## Ra$_{2}$SrCl$_{6}$ [Immm]
r2SCAN+rVV10 results
mean atomic volume: 32.5 A^3/atom